First-principles data

Crystal	Symmetry	Theory	Result
ZnAl2SeS3	Cm	DFT-r2SCAN	mean distance from Se to its 3 nearest neighbours 2.410 Å; mean distance from S to its 3 nearest neighbours 2.298 Å
SbN2SeS	C2/m	r2SCAN+D3(BJ)	mean distance from Se to its 3 nearest neighbours 2.751 Å; mean distance from S to its 3 nearest neighbours 2.644 Å
Hf2TiSe6	C2/m	r2SCAN+D3(BJ)	mean distance from Se to its 3 nearest neighbours 2.629 Å
Bi2InSe4Cl	C2/m	DFT-PBEsol	mean distance from Se to its 3 nearest neighbours 2.784 Å
ScSb2Se4Br	C2/m	DFT-r2SCAN	mean distance from Se to its 3 nearest neighbours 2.704 Å
Ga4Se3STe2	Cm	DFT-r2SCAN	mean distance from Se to its 3 nearest neighbours 2.456 Å; mean distance from S to its 3 nearest neighbours 2.337 Å
ordered WSe0.75S0.25Te	Cm	r2SCAN+D3(BJ)	mean distance from Se to its 3 nearest neighbours 2.534 Å; mean distance from S to its 3 nearest neighbours 2.409 Å
Hf2PtSe2S2Te2	Cm	r2SCAN+D3(BJ)	mean distance from Se to its 3 nearest neighbours 2.606 Å; mean distance from S to its 3 nearest neighbours 2.501 Å